Computed values

Si0.5Ge0.5(100)-(2×1), with one H on each dimer atom, Ti atom (in C6H18N3Ti; bonded to 3 N, and to Si of the surface) of the adsorbed product of the step Si-H* + Ti(NMe2)4 → Si-Ti(NMe2)3* + HNMe2, coverage 0.82 per nm² by HSE06 ΔSCF on r2SCAN+rVV10 geometries (remark: its lab check passed, but had no case like this; one random arrangement of the alloy; its calibration, in a metal, may not carry over; the product may have lower forms; less sure for a transition metal in a compound) -> BE(Ti 2p3/2) relative to E_vac of the surface prior to adsorption (single-line experimental calibration) 460.07 eV
a-InGaZnO4 with OH coverage of 6.9 nm⁻², Ti atom (in C6H14O2Ti; bonded to 2 O, and to 2 O of the surface) of the adsorbed product of the step O-H* + O-Ti(OiPr)3* → (O)2Ti(OiPr)2* + iPrOH (earlier: Ti(OiPr)4 binds at O-H and loses OiPr as iPrOH), at a coverage of 0.86/nm² by r2SCAN ΔSCF on r2SCAN+rVV10 geometries (remark: its lab check passed, but had no case like this; one small patch, and a learned potential made the glass; the surface is metastable, as it has a lower form; its calibration, in a metal, may not carry over; the product may have lower forms; less sure for a transition metal in a compound) -> BE(Ti 2p3/2) relative to E_vac of the surface prior to adsorption (single-line experimental calibration) 461.76 eV
hydroxylated anatase TiO2 (001) facet with 4.7 singly coordinated OH groups per nm², Ti atom (in ClHOTi; bonded to O and Cl, and to 2 O of the surface) of the adsorbed product of the step (O)2TiCl2* + H2O → (O)2TiCl(OH)* + HCl (earlier: TiCl4 binds at O-H and loses Cl as HCl, then the grafted group loses Cl as HCl to another O-H), at a coverage of 0.78/nm² by HSE06 ΔSCF on r2SCAN+rVV10 geometries (remark: its lab check passed, but had no case like this; the real surface's full reconstruction is left out; its calibration, in a metal, may not carry over; the product may have lower forms; less sure for a transition metal in a compound) -> BE(Ti 2p3/2) relative to E_vac of the surface prior to adsorption (single-line experimental calibration) 463.19 eV
amorphous HfO2/amorphous SiO2 stack sandwiched between TiN(001) electrodes with 1.7 additional oxygen atoms/nm², Ti atom (bonded to 5 N at 2.05 to 2.13 Å; 2.2 Å from the defect's centre; 4.2 Å into the electrode from the electrode's outer plane against the amorphous HfO2) at an N vacancy (4.2 Å into the electrode from the electrode's outer plane against the amorphous HfO2) in a stack by LAK ΔSCF on r2SCAN geometries (remark: atoms' shifts narrowly missed their lab check; one small model of the interface; the stack has a lower, rebuilt form) -> Fermi-level-referenced Ti 2p3/2 binding energy (calibrated with one measured line) 454.77 eV, Ti 2p core-level shift relative to the mean binding energy inside the defect-free electrode -0.23 eV